Simulation summary

When Ir(cyclo[CCHCHCHCH])(cod) adsorbed on Ir(211) (cod: 1,5-cyclooctadiene) is calculated with rev-vdW-DF2 (remark: some starts fell apart, so it may be short-lived), the shortest bond from adsorbate Ir to surface Ir is 2.59 Å, the shortest bond from adsorbate C to surface Ir is 2.13 Å, the longest Ir-C bond length within the adsorbate is 2.13 Å and the longest C-C bond length within the adsorbate is 1.55 Å.